crystal  symmetry  functional  remark  result
orthorhombic YNbO4  Cmmm  PBE  -  formation energy -3.05 eV per atom
Ga3PAs2  I-4m2  PBEsol  doubtful  static dielectric constant 15.2